Computed values

Calculations on gaseous SnEt3Cl⁻ (doublet, anion of: chlorotriethyltin) with ωB97X-D3(BJ) yield a highest Hirshfeld spin population on one ethyl ligand of 0.20 and a Hirshfeld Nα − Nβ for the Cl atom of 0.16.
Calculations on gaseous ZnEt2(NHMe2)⁺ (doublet, cation of: (dimethylamine)diethylzinc) with ωB97X-D3(BJ) yield a highest Hirshfeld spin population on one ethyl ligand of 0.73 and a Hirshfeld spin population on the dimethylamine ligand of 0.01.